Simulation summary

formula  symmetry  system  method  remark  enthalpy of formation [eV per atom]
Cd₂ZnHg₅S₆Se₂  P1  -  DFT (PBEsol)  -  -0.3
AgHg2GaSe2S2  Fmm2  -  DFT-LDA  doubtful: it includes the strain energy of another functional's geometry  -0.3
HfZrIr6Ge8  Cm  -  SCAN+rVV10  doubtful: it includes the strain energy of another functional's geometry  -0.5
Na₂LaYTeS₃  Pm  -  PET-OMat-S (machine-learned potential)  -  -1.7
SrCa₂Zn₂Si₂  R3̄m  -  HSE06 hybrid DFT  doubtful: it includes the strain energy of another functional's geometry  -0.4
Zr₂PtNi  Pmn2₁  -  r2SCAN meta-GGA  -  -0.8
Ag₃ZnIn₈  Pm3̄m  -  DFT-LDA  doubtful: it includes the strain energy of another functional's geometry  0.0
Sc₆SiSe₃S₂  C2/m  -  PET-OMAD-S (machine-learned potential)  -  -1.7
GeO  Imm2  isolated sheet, layer count 1  DFT-LDA  doubtful: it includes the strain energy of another functional's geometry  -1.3
TiSnSSe3  Cm  -  rVV10  -  -0.7
TiAuAl  P6₃/mmc  -  r2SCAN+D3(BJ)+SOC  doubtful: it includes the strain energy of another functional's geometry  -0.6
Ba₂SrRuSb₂O₆  P3̄m1  -  BLYP  doubtful: it includes the strain energy of another functional's geometry  -1.7
Hf2CoSn  P21/m  -  HSE06 hybrid DFT  doubtful: it includes the strain energy of another functional's geometry  -0.3
MnFe₃CoNi  P4mm  -  MACE-MPA-0 (machine-learned potential)  -  0.0
NbRhNi₂  Pmmn  -  SevenNet-l3i5 (machine-learned potential)  -  -0.4
ordered InSe₀.₅S₀.₅  P6₃mc  isolated sheet, layer count 1  rVV10  -  -0.5
Ni₄Cu₃Al  I4/mmm  -  SevenNet-0 (machine-learned potential)  -  -0.2
MnFe2Ge  Fm-3m  -  SevenNet-l3i5 (machine-learned potential)  -  -0.2
FePt₂Ni  I4̄m2  -  MS-B86bl  doubtful: it includes the strain energy of another functional's geometry  -0.2
NiNbGe₂  P4/nmm  -  PET-OMat-S (machine-learned potential)  -  -0.4
RbK2I3  P-3m1  -  WC  doubtful: it includes the strain energy of another functional's geometry  -1.8
Pt₂Co₃Ni₂Al₇  P2/m  -  HSE06 hybrid DFT  doubtful: it includes the strain energy of another functional's geometry  -0.8
PbSn2S2Se  Cmc21  -  r2SCAN meta-GGA  -  -0.5
ordered Al₂Te₂.₅S₀.₅  Cm  -  PET-OMat-S (machine-learned potential)  -  -0.5